optB88-vdW run on Cs2Tl3Cl5 (space group C2/m), (010)-oriented surface, 9.1 Å film (remark: doubtful: it includes the strain energy of another functional's geometry) finished: surface energy γ = 0.25 J/m2
HSE12s run on PtAg5 (space group P-62m), (10-10)-oriented surface, 17.0 Å film (remark: doubtful: it includes the strain energy of another functional's geometry) finished: surface energy γ = 0.86 J/m2
GGA-PBEsol run on indium bismuthide (space group P-6m2), (11-20)-oriented surface, 12.0 Å film finished: surface energy γ = 0.48 J/m2
GGA-PBEsol run on MgRuCoSi (space group F-43m), (110)-oriented surface, 8.2 Å film finished: surface energy γ = 1.92 J/m2
r²SCAN run on RhIn4 (space group P4/mmm), (001)-oriented surface, 12.0 Å film finished: surface energy γ = 0.61 J/m2
HSE run on Cs5H4Br (space group C2/m), (010)-oriented surface, 9.1 Å film finished: surface energy γ = 0.17 J/m2
r²SCAN run on Al5PSb4 (space group I-4), (100)-oriented surface, 9.5 Å film (remark: doubtful: it includes the strain energy of another functional's geometry) finished: surface energy γ = 1.12 J/m2
GGA-PBEsol run on Ni2InGa2 (space group P-3m1), (10-10)-oriented surface, 11.0 Å film finished: surface energy γ = 1.63 J/m2
r²SCAN run on MgFe6Ge6 (space group P6/mmm), (10-11)-oriented surface, 3.8 Å film (remark: doubtful) finished: surface energy γ = 1.28 J/m2
r2SCAN+rVV10 run on Ga5P2AsSb2 (space group Imm2), (010)-oriented surface, 8.1 Å film finished: surface energy γ = 0.77 J/m2
HSE run on WAl (space group Fd-3m), (110)-oriented surface, 8.8 Å film (remark: doubtful: it includes the strain energy of another functional's geometry) finished: surface energy γ = 2.41 J/m2
HSE run on MgYCu2 (space group Fm-3m), (110) surface, 7.0 Å film (remark: doubtful: it includes the strain energy of another functional's geometry) finished: surface energy γ = 1.08 J/m2
MACE-MPA-0 (machine-learned potential) run on Fe2CoNi (space group Pmmm), (110)-oriented surface, 8.1 Å film finished: surface energy γ = 2.10 J/m2
GGA-PBEsol run on Ba2AuO2Br (space group R-3m), (11-20) surface, 4.3 Å film finished: surface energy γ = 0.44 J/m2
HSE run on potassium trifluorostannate(II) (space group R-3), (10-11)-oriented surface, 21.4 Å film finished: surface energy γ = 0.23 J/m2
r2SCAN+SOC run on dizirconium silicide (space group P-62m), (10-10)-oriented surface, 12.7 Å film (remark: doubtful: it includes the strain energy of another functional's geometry) finished: surface energy γ = 2.04 J/m2
rVV10 run on CoNi2 (space group P-3m1), (0001)-oriented surface, 6.0 Å film (remark: doubtful: it includes the strain energy of another functional's geometry) finished: surface energy γ = 2.00 J/m2
r2SCAN+SOC run on LaAu6 (space group C2/c), (001)-oriented surface, 8.9 Å film (remark: doubtful: it includes the strain energy of another functional's geometry) finished: surface energy γ = 0.97 J/m2
GGA-PBEsol run on CdZn2S3 (space group P31m), (10-10)-oriented surface, 5.8 Å film finished: surface energy γ = 0.46 J/m2
SevenNet-l3i5 (machine-learned potential) run on CuCrS2 (space group R3m), (11-20) surface, 3.5 Å film finished: surface energy γ = 0.38 J/m2
GGA-PBEsol run on V2PdAgS4 (space group P-3m1), (11-20)-oriented surface, 4.7 Å film finished: surface energy γ = 1.20 J/m2
r2SCAN+D3(BJ)-ATM run on CuCd2GaS4 (space group Cm), (010)-oriented surface, 9.7 Å film finished: surface energy γ = 0.47 J/m2
HSE run on Sn4SbP2 (space group R-3m), (10-11)-oriented surface, 10.5 Å film (remark: doubtful: it includes the strain energy of another functional's geometry) finished: surface energy γ = 0.41 J/m2
PBEsol+SOC run on Cs2UBr6 (space group Fm-3m), (111) surface, 19.1 Å film finished: surface energy γ = 0.05 J/m2
r²SCAN run on Sr2Pd2Al (space group Fdd2), (100)-oriented surface, 7.7 Å film finished: surface energy γ = 0.91 J/m2
PET-OMat-S+D3(BJ) (machine-learned potential) run on Al4P3As (space group P3m1), (11-20) surface, 7.8 Å film finished: surface energy γ = 0.99 J/m2
vdW-DF-cx run on Sc3GaAlN5 (space group Imm2), (010) surface, 4.4 Å film (remark: doubtful: it includes the strain energy of another functional's geometry) finished: surface energy γ = 1.35 J/m2
HSE run on Sr2CdO3 (space group Immm), (001)-oriented surface, 10.4 Å film finished: surface energy γ = 1.10 J/m2
r²SCAN run on Be2SeTe (space group I-42d), (110)-oriented surface, 5.7 Å film finished: surface energy γ = 0.50 J/m2
r2SCAN-L run on ZrCuAl (space group P-6m2), (11-20)-oriented surface, 8.4 Å film (remark: doubtful: it includes the strain energy of another functional's geometry) finished: surface energy γ = 1.86 J/m2
GGA-PBEsol run on MoRuGe4 (space group P21/m), (010) surface, 3.5 Å film finished: surface energy γ = 1.53 J/m2
MACE-MPA-0 (machine-learned potential) run on CsKPdH2 (space group I4mm), (110)-oriented surface, 12.0 Å film finished: surface energy γ = 0.21 J/m2